We ran PBE0-D3(BJ)//ωB97X-D3(BJ) on the gas-phase complex of MoO2Br2 with SiH3OH prior to their reaction to form MoO(OSiH3)(OH)Br2 (singlet; second reactant: a molecular model of a lone silanol, in its smallest model; surface modeled: silica) (remark: not checked against measurements) and found that its enthalpy at 298 K with respect to the infinitely separated reactants is -29.2 kJ/mol. When the reaction [C5H9O2]* + Hf(NMe2)4 → NMe2* + [C5H9O2]Hf(NMe2)3* (Hf(NMe2)4 = tetrakis(dimethylamido)hafnium) at a full inhibitor layer of pivalic acid (bound by tBuCOOH → C5H9O2* + ½ H2; 3.4 per nm²), less one molecule per cell, on bare Cu(111) (1.48 nm² cell) is calculated with r2SCAN+rVV10 (remark: an unconfirmed saddle), the Bader atomic charge of the Cu atom taking part in the reaction, at the transition state is 0.18 e, the Bader atomic charge of the O atom taking part in the reaction, at the transition state is -1.32 e, the Bader atomic charge of the Hf atom taking part in the reaction, at the transition state is 2.47 e and the Bader atomic charge of the N atom taking part in the reaction, at the transition state is -1.15 e. When an In atom (bonded to 5 O; to 6 O without the defect; 2.32 Å from the defect) at an O vacancy holding two H (charge +2; as one H on metal and a hydroxyl; the missing O was bonded to 3 In; nearest metals In at 1.9 Å, In at 2.1 Å, In at 2.3 Å, In at 3.1 Å and Ga at 3.3 Å) in amorphous InGaZnO_x (In/Ga/Zn molar ratio 2/1/1) is calculated with LAK on r2SCAN geometries (remark: such values missed their lab check, which had only other elements; a learned potential made the glass), the C_Q(¹¹⁵In) is 210 MHz. We ran ωB97M-V//PBE0-D3(BJ) on the gas-phase reaction MoO2Cl2 + H2O → MoO2Cl(OH) + HCl (remark: not checked against measurements) and found that its ΔH_rxn at 298 K is 20.8 kJ/mol, its ΔG (298 K, 1 bar) is 19 kJ/mol, its ΔG (500 K, 1 bar) is 17 kJ/mol and its ΔG (700 K, 1 bar) is 15 kJ/mol. We ran ωB97M-V//ωB97X-D3(BJ) on the gas-phase dissociation GeMe3(NCO)⁻ → GeMe3⁻ + NCO (remark: not checked against measurements; the ion is at best metastable; a dipole-bound anion wouldn't show in this basis) and found that its D(0 K) is 2.56 eV. We ran RPBE//r2SCAN+rVV10 on initially clean rutile TiO2(110) with 5.2 O atoms per nm² each replaced by 2 F atoms (1.15 nm² surface cell) (remark: sensitive to the slab's thickness) and found that its vacuum-level shift ΔE_vac from the unmodified surface, with the slab-interior potential as reference is 1.67 eV. When an unsaturated bond on a Ge atom bonded to three other Ge atoms, close to the interface of GeO2 on Ge(001) (0.8 Å from interface 1 on the Ge side) is calculated with DFT-r2SCAN (remark: one site in one model; one charge is only metastable; the same calculation in HSE06 failed its lab check on Si and SiC), the defect level (0/-1) above E_V of germanium is -0.14 eV. When 4H-SiC:B (P63mc, 1.56% of Si sites, [B] = 7.6×10²⁰ cm⁻³) (ordered neutral h-site dopants, 4 C neighbors, undoped-host lattice (r2SCAN), site sym. 3m, w/o SOC) is calculated with DFT-r2SCAN (remark: not checked against measurements; another form is close in energy, and other methods may prefer it), the number of free holes per dopant atom is 1. We ran r2SCAN+rVV10 on adsorbed Br2 on bare Rh(111) (coverage 1.01 per nm², reacted: split into 2 × Br (on Rh), 1 Br-Br bond opened) and found that its min. d(Br–Rh), adsorbate Br to surface Rh is 2.53 Å. We ran DFT (LDA) on zinc-blende-type Al0.83Sc0.17N alloyed with Lu at a cation fraction of 16.7% (cell and ions relaxed to zero stress, single Al32Sc8Lu8N48 SQS cell) (remark: not checked against measurements) and found that its energy above the wurtzite phase is 102.6 meV per formula unit. We ran LC-ωPBE-D3(BJ)/SMD//B3LYP-D4 on aqueous-phase Si–N bond breaking by HF in silicon nitride modeled by the SiF3-NHSi(OH)3 cluster (microsolvated by 3 extra waters, 1 mol/L etchant, associative route) (remark: this method missed its lab check; the change with temperature is unreliable; ωB97M-V's Si-N barriers are far below those from measured etch rates) and found that its decadic logarithm of the Eyring–Polanyi rate per bond in s⁻¹ at 80 °C with etchant at 1 mol dm⁻³ is 6.9. When nitrogen diffusing interstitially in tungsten in Im-3m, #229 is calculated with r2SCAN + harmonic transition-state theory (remark: this method missed its lab check on diffusivities), the base-10 logarithm of the diffusivity D (m²/s) at 100 °C is -18.3, the base-10 logarithm of the diffusivity D (m²/s) at 400 °C is -13.2, the base-10 logarithm of the diffusivity D (m²/s) at 800 °C is -10.9, the Arrhenius activation energy E_a of diffusion at 400 °C is 0.85 eV and the common logarithm of the diffusion frequency factor D₀ in m²/s at 400 °C is -6.9.